Calculations on Ba2RuZnN (P4/mmm) with r2SCAN+rVV10 yield a heat of formation of -0.34 eV atom⁻¹.
With r2SCAN, we obtain for EuCuAs (P6$_3$/mmc, no. 194) a heat of formation of -0.98 eV atom⁻¹.
With r2SCAN+rVV10, we obtain for C14H13NO4S (P-1) a heat of formation of -0.26 eV atom⁻¹.
Calculations on CaUV$_2$O$_9$ (Pmn2$_1$, no. 31) with r2SCAN yield a heat of formation of -2.98 eV atom⁻¹.
With r2SCAN+rVV10, we obtain for NaYGeCl6 (P-31c) a heat of formation of -1.98 eV atom⁻¹.
Calculations on IrH$_2$F$_6$ (P2$_1$/c, no. 14) with r2SCAN+rVV10 yield a heat of formation of -1.60 eV atom⁻¹.
Calculations on K2InPuCl6 (P21/c) with r2SCAN+rVV10 yield a heat of formation of -2.11 eV atom⁻¹.
Calculations on BaSr2RhIn (P4/mmm) with r2SCAN yield a heat of formation of -0.30 eV atom⁻¹.
With r2SCAN, we obtain for Pt$_2$MnGe (Cmcm, no. 63) a heat of formation of -0.54 eV atom⁻¹.
With r2SCAN+rVV10, we obtain for CsTlTe$_2$ (I4/mcm, no. 140) a heat of formation of -0.70 eV atom⁻¹.
Calculations on LiBaAgS2 (Cmme) with r2SCAN yield a heat of formation of -1.42 eV atom⁻¹.
Calculations on CaCoZn (Cm, no. 8) with r2SCAN yield a heat of formation of -0.05 eV atom⁻¹.